DFT results

formula; case; theory; remark; shortest Al–N bond [Å]; longest Al–N bond length [Å]; substrate–adsorbate bond distance d(Al–Cl) [Å]
clean AlN(101̄0) surface; "surface Al atom (bonded to 3 N, and to Cl of the adsorbate; 0.1 Å below the adsorbate-free surface's top heavy atom) beside intact adsorbed Cl2, adsorbed at an areal density of 1.08/nm²"; r2SCAN+rVV10; at best metastable, as a reacted form is lower; 1.83; 1.84; 2.24